DFT results

According to HSE06 hybrid DFT, Ca substituting for Al in α-Al2O3 in R-3c (charge +2, spin 3/2, about C3 symmetry, nucleus: Al with 6 O at 1.80 to 2.13 Å, 2.13 Å from the atom with the most spin, mean of 3 alike) (remark: the ground state is unsure; the isotropic part lacks core polarization) has a principal ²⁷Al hyperfine coupling of smallest magnitude of -7.98 MHz, a principal ²⁷Al hyperfine coupling of second-largest magnitude of -8.60 MHz and a largest-magnitude principal value of the ²⁷Al hyperfine tensor of -8.81 MHz.
At the HSE06 hybrid DFT level, Si on Al's site next to Zn on Al's site in wurtzite AlN in P63mc (charge +1, spin 1/2, about C1 symmetry, nucleus: Al with 4 N at 1.87 to 1.91 Å, 1.91 Å from the atom with the most spin) (remark: the isotropic part lacks core polarization) shows a principal ²⁷Al hyperfine coupling of smallest magnitude of -21.3 MHz, a principal ²⁷Al hyperfine coupling of second-largest magnitude of -23.6 MHz and a largest-magnitude principal value of the ²⁷Al hyperfine tensor of -24.2 MHz.